DFT results

Formula  Case  Functional  Remark  Result
fluorinated α-Al2O3(0001), with 10.2 F per nm²  reaction Al* + 3 F* + 2 SiCl4(g) → Al vacancy + AlFCl2(g) + 2 SiFCl3(g) at a top Al atom (originally bonded to 3 F and 3 O), in a rebuilt form of the surface, 1.37 nm² cell  ωB97M-V//r²SCAN+rVV10  r2SCAN+rVV10 missed its lab check on which materials etch; the starting site has a lower form; the surface has many rebuilt forms, and lower ones may exist  total reaction energy per atom removed 3.97 eV
SrSnO3 perovskite  (110) film at +2% biaxial strain, space group Pnma, pseudocubic axes a ≤ b, single domain at 0 K and fixed strain  r²SCAN+rVV10 with PBEsol's Born charges and ε∞  not checked against measurements  average static dielectric constant 17.1; out-of-plane static κ 15.5; static dielectric tensor component ε_aa 16.3; static dielectric tensor component ε_bb 16.3; c-axis static dielectric constant 18.6